We ran PBEsol on HSE06 geometries on Al on C's site next to B on C's site in C [Fd-3m] (charge -1, spin 1/2, about C3v symmetry, nucleus: C with 3 C at 1.50 to 1.51 Å and 1 Al at 1.78 Å, 2.98 Å from the atom with the most spin, mean of 3 alike) and found that its isotropic ¹³C hyperfine coupling constant is 7.82 MHz, its ¹³C anisotropic hyperfine parameter b (A∥ = a + 2b) is 3.23 MHz and its N↑ − N↓ in the atom's Voronoi cell is 0.023 electrons.
When the (B_{C}–Al_{Si}) defect complex in 4H-SiC (4H polytype, charge -1, spin 1/2, on the hexagonal site of Si and the quasi-cubic site of C, about Cs symmetry, nucleus: C with 3 Si at 1.85 to 1.86 Å and 1 Al at 1.96 Å, 3.27 Å from the atom with the most spin, mean of 2 alike) is calculated with HSE06, the isotropic ¹³C hyperfine coupling constant is 11.4 MHz, the ¹³C anisotropic hyperfine parameter b (A∥ = a + 2b) is 4.74 MHz, the N↑ − N↓ in the atom's Voronoi cell is 0.042 electrons, the atomic s spin population ρs (PAW sphere) is 0.003 electrons and the site-projected net spin of p character (PAW sphere) is 0.025 electrons.